Computed values

[vdW-DF2] CO/RuAl(110) adsorption system with a bare substrate, coverage 1.00 per nm², intact: shortest bond from adsorbate C to surface Ru = 1.92 Å
[rev-vdW-DF2] CH2OH adsorbate on Ru(10-11): shortest bond from adsorbate C to surface Ru = 2.15 Å, shortest bond from adsorbate H to surface Ru = 2.00 Å, shortest bond from adsorbate O to surface Ru = 2.21 Å, longest C-H bond length within the adsorbate = 1.15 Å, C-O bond length within the adsorbate = 1.48 Å, O-H bond length within the adsorbate = 0.98 Å